| crystal | system | theory | remark | log10(equilibrium coverage) of the molecularly adsorbed species at 250 °C, as a fraction of sites and with reactions neglected |
|---|---|---|---|---|
| amorphous HfO₂ with 6.7×10¹⁴ OH/cm² | H2O adsorbed on a full inhibitor layer of ethanethiol (bound by EtSH + OH* → C2H5S* + H2O; 3.3 per nm²), 1.19 nm² periodic slab, gas held at 10 Pa | transition-state theory on r2SCAN+rVV10 | this method missed its lab check on layers' densities and losses; one patch of a glass that a learned potential made; the reference surface relaxed to a lower form | -5.3 |